DFT results

aqueous Si–O scission in a Si(OH)$_{3}$-OSiH$_{3}$ cluster used to model SiO$_{2}$ (H2O as the attacking species, H$_{2}$PO$_{4}$⁻ as the assisting anion), 3 additional explicit water molecules, 1 M etchant, associative mechanism by PBE0-D3(BJ)/SMD//B3LYP-D4 (remark: this method missed its lab check; the change with temperature is unreliable) → log10 of the Eyring rate per bond in s⁻¹ (80 °C, 1 mol/L of etchant) 3.3, log10 of the Eyring rate per bond in s⁻¹ (160 °C, 1 mol/L of etchant) 3.4
aqueous Sn-O scission with F⁻ as the etching species (Sn(OH)$_{3}$-OSn(OH)$_{3}$ cluster for SnO$_{2}$), 4 additional explicit water molecules, 1 M etchant, pathway in which the metal first binds the incoming group by r²SCAN-D4/SMD//B3LYP-D4 (remark: this method missed its lab check; the change with temperature is unreliable; the metal has fewer neighbors than in many solids, so may react far more easily than its film; the metal may hold too few waters; ωB97M-V's barriers on metals are below measured ones; forms with a further bridge, which can be much lower, were left out) → log10 of the Eyring rate per bond in s⁻¹ (80 °C, 1 mol/L of etchant) 5.4